Simulation summary

Sr2Sn (space group Fm-3m)
functional: r2SCAN meta-GGA
mean atoms-in-molecules (AIM) basin volume for Sr: 25.8 Å³
mean atoms-in-molecules (AIM) basin volume for Sn: 76.9 Å³

F2GeOSn (space group No. 12)
functional: r2SCAN+rVV10
C46: 2.4 GPa

As2Mn3 (space group No. 36)
functional: r2SCAN meta-GGA
C44: 29.2 GPa
C55: 30.7 GPa
C66: 29.3 GPa

CCuNa2O7P (space group No. 11)
functional: r2SCAN meta-GGA
electron effective mass along b: 4.1 m0
electron m* (∥ a): 9.4 m0

Cs2S14Sn (space group No. 14), recoil-free γ-ray resonance absorption by tin-119
functional: r2SCAN+rVV10
δIS (Sn, rel. to CaSnO3 or SnO2): 1.61 mm/s
tin quadrupole splitting Δ: 0.13 mm/s
principal component of the electric field gradient at the tin site: 1.39 ×10²¹ V/m²
η of the EFG at Sn: 0.98

AgCl4Rh (space group No. 12)
functional: r2SCAN+rVV10
volume: 22 Å³ per atom

Br2FeO3Sb2 (space group No. 2)
functional: r2SCAN+U+rVV10
electron effective mass at 9° from [1−10]: 0.49 m0
electron effective mass at 18° from [110]: 0.76 m0
electron effective mass at 8° from c*: 1.9 m0

BiCeLiS4 (space group No. 74)
functional: HSE06 hybrid DFT
theoretical band-gap energy: 1.6 eV